[HSE06 hybrid DFT] GaN, interstitial phosphorus diffusion, triply positive (remark: this method missed its lab check): diffusion barrier in the (0 0 1) plane = 1.24 eV
[r2SCAN meta-GGA] Sr2CrReO6 in Fm-3m: on-site magnetic moment m_Cr = 2.19 μ_B, on-site magnetic moment m_Re = -0.82 μ_B
[r2SCAN meta-GGA] Cu₃PSe₂S₂ in Pmn2₁, orthorhombic, self-trapped electron (remark: no self-trapped carrier was found): self-trapping energy EST = 0.00 eV
[r2SCAN meta-GGA] Ba₃CaRuO₆(011̄2) in R3̄c, rhombohedral, half a plane of BaCa termination above O: calculated band gap at the surface = 0.00 eV